Calculated properties

Calculations on Au3TaSSe3 (R3m) with r2SCAN+D3(BJ)-ATM yield an electron effective mass of 0.20 m₀.